Task: estimate the DFT-r2SCAN result for an O atom (bonded to 2 In and 1 Ga at 1.82 to 2.20 Å) in amorphous In-Ga mixed oxide with a molar In-to-Ga ratio of 1:2 (undefected host, quenched structure no. 7) (remark: such values missed their lab check; a learned potential made the glass).
Answer: C_Q(¹⁷O) 5.60 MHz and quadrupolar asymmetry parameter η_Q 0.86

Q: What does HSE06 on r2SCAN geometries give for an O atom (bonded to 2 Ga and 1 Zn at 1.84 to 1.88 Å) in amorphous In-Ga-Zn-O (In:Ga:Zn = 1:2:1) (undefected host, quenched structure no. 8) (remark: such values missed their lab check; a learned potential made the glass)?
A: The C_Q(¹⁷O) is 6.13 MHz.